Computed values

Compound  System  Method  Remark  Result
amorphous Ga-Zn oxide (Ga:Zn = 2:1)  O atom (bonded to 1 Ga and 2 Zn; 2.95 Å from the defect) at interstitial H (charge -1; as H on metal; nearest metals Ga at 1.5 Å, Ga at 3.3 Å, Zn at 3.3 Å, Ga at 3.3 Å and Ga at 3.4 Å)  DFT-r2SCAN  such values missed their lab check; a learned potential made the glass; usually not the lowest form at this charge; includes a lasting rearrangement of the glass  C_Q (e²qQ/h) of ¹⁷O 4.39 MHz; quadrupolar asymmetry parameter η_Q 0.71
dissociation of adsorbed cyclo[CH2CH2CH2CH2CH2CH] into adsorbed cyclo[CH2CH2CH2CH2CHCH] and adsorbed H on the Mo/Si-terminated tetragonal MoSi2(110) slab  -  r2SCAN+rVV10//rev-vdW-DF2  the same calculation in rev-vdW-DF2 missed its lab check; the barrier may be too low, as DFT didn't follow the whole path  E_a from the adsorbed reactant 0.74 eV
bare monoclinic ZrO2(-111)  reacted CF2 (split into CF (on O and Zr) and F (on Zr)), coverage 0.75 per nm²  r2SCAN on r2SCAN+rVV10 geometries  other products may be lower  vacuum level (VL) shift due to the adsorbate, referenced to the adsorbate-free surface 0.35 eV
F-terminated Si(111) (one F per top-layer Si atom)  Zr atom (in Cl3Zr; bonded to 3 Cl, and to 2 F of the surface) of reacted ZrCl4 (split into Cl3FZr (with F from the slab, on F) and Cl (on Si)), coverage 0.87 per nm²  r2SCAN on r2SCAN+rVV10 geometries  an idealized termination; other products may be lower  initial-state Bader charge of Zr (no core hole) 2.44 e